Simulation summary

AgHg2AlS4 (space group I-42m) was studied in DFT-HSE06, where its E_form equals -0.55 eV atom⁻¹.
Within DFT-PBEsol, RbLiHfF6 (space group P312) (on the lattice of RbLiTiF6) is found to have a G_VRH of 13.55 GPa, a polycrystalline Young's modulus (Hill) of 36.33 GPa, a C11 of 62.42 GPa, a C12 of 33.34 GPa and a C13 of 27.48 GPa.
Sr2MgGa3 (space group Cm) was studied in DFT-PBEsol, where its N(E) within ~0.2 eV of E_F equals 0.424 states/eV per atom.
A free-standing 2D crystal of Sn3S4Se2 (+0.75% biaxial strain in its plane) was studied in PET-MAD-S 1.6 (machine-learned potential), where its E(ε) − E(0) equals 1.304 meV per atom and its average in-plane stress (tensile positive) equals 0.684 N/m.